Formula, Symmetry, System, Functional, Remark, Result
monoclinic ZrO2, -, "Ga-La pair (GaZr–LaZr), charge -1, spin 1/2, about C1 symmetry, nucleus: Zr with 7 O at 2.03 to 2.37 Å, 2.14 Å from the atom with the most spin", HSE, this charge is never the stable one; the isotropic part is numerically unsure by about 3 MHz; the isotropic part lacks core polarization, principal ⁹¹Zr hyperfine value (smallest in size) 13.0 MHz; principal ⁹¹Zr hyperfine value (middle in size) 14.5 MHz; principal ⁹¹Zr hyperfine value (largest in size) 15.5 MHz
interstitial H near the interface of SiO2 on relaxed Si0.5Ge0.5(001), -, "8.6 Å into the Si0.5Ge0.5 from interface 1, 2 Si neighbours at charge +1, 1 Si at charge -1", HSE, one site in one model, "net spin moment (charge state +1) 0.00 μB; length of the H atom's shortest bond, to Si (charge state +1) 1.601 Å; intrinsic atomic orbital (IAO) charge of the H atom (charge state +1) -0.14 e"
4 layers of GaSe stacked AbbA BccB CbbC BccB (anion sites in capitals), -, "sites labeled bottom to top, uppercase for anions and lowercase for cations", optB86b-vdW, not checked against measurements; sensitive to the choice of valence shells, spacing between the facing atomic planes of layers 1 and 2 (from the bottom) 3.209 Å; spacing between the facing atomic planes of layers 2 and 3 (from the bottom) 3.244 Å; spacing between the facing atomic planes of layers 3 and 4 (from the bottom) 3.251 Å
P on the Co site at the CSL interface between Si-terminated CoSi2(111) and Ru(0001), -, "interfacial solute density of one atom per 0.86 nm², 7:13 surface cells in coincidence at 5.2°, ruthenium layer strained by 2% and 2%", r²SCAN, "this method missed its lab check; an idealized interface, with no sites tried inside the Ru; the conductor would break within itself first", Rice-Wang change in the work of separation per solute atom (negative if embrittling) (solute on the Ru fracture surface) -1.88 eV; change in the work of separation per area (solute on the Ru fracture surface) -0.35 J/m²
wurtzite AlN, P63mc, "Re on Al's site, charge -1, spin 5/2, about C3v symmetry, nucleus: N with 3 Al at 1.85 Å and 1 Re at 2.09 Å, 2.09 Å from the atom with the most spin", HSE, -, principal ¹⁴N hyperfine value (smallest in size) 0.21 MHz; principal ¹⁴N hyperfine value (middle in size) 0.21 MHz; principal ¹⁴N hyperfine value (largest in size) -1.73 MHz; core-polarization part of the isotropic ¹⁴N hyperfine coupling -0.93 MHz
reaction Ti(C2H5)CpCl2* → TiCpCl2* + C2H5* on Al-terminated γ-TiAl(110), -, -, harmonic transition-state theory on optB88-vdW//rev-vdW-DF2, the same calculation in rev-vdW-DF2 missed its lab check on barriers; the program warned about an electronic state, "log10 of the forward rate constant in s⁻¹ (200 °C) 6.3; log10 of the forward rate constant in s⁻¹ (300 °C) 7.6; log10 of the forward rate constant in s⁻¹ (400 °C) 8.6; log10 of the backward rate constant in s⁻¹ (300 °C, per site at unit coverages) 2.0"
Ge (Fd-3m) doped with 1.56 at.% substitutional V (6.8×10²⁰ cm⁻³), -, "periodic neutral impurities, r2SCAN lattice of the undoped host, spin-orbit coupling neglected, conduction band minimum taken at the L point", TASK on r2SCAN geometries, the same calculation in HSE06 missed its lab check, rise of the absorption edge (undoped host with as many holes in rigid bands) 0.671 eV; optical effective mass (undoped host with as many holes in rigid bands) 0.267 m_e; unscreened plasma energy (undoped host with as many holes in rigid bands) 1.88 eV
reaction Ir(CH2CHCHCH2)(Cp)* → Ir(Cp)* + CH2CHCHCH2* on Ir(211) precovered with 7.7 NH per nm², -, simulation cell of 1.82 nm² in the surface plane, harmonic transition-state theory on RPBE//rev-vdW-DF2, "the barrier may be too high, as the path starts above the reactants' lowest state; may be too fast, as any rise to the separated fragments isn't counted; the reactant is unbound in this method, so this means little", log10 of the forward rate constant in s⁻¹ (200 °C) 9.5; log10 of the forward rate constant in s⁻¹ (300 °C) 10.1; log10 of the forward rate constant in s⁻¹ (400 °C) 10.5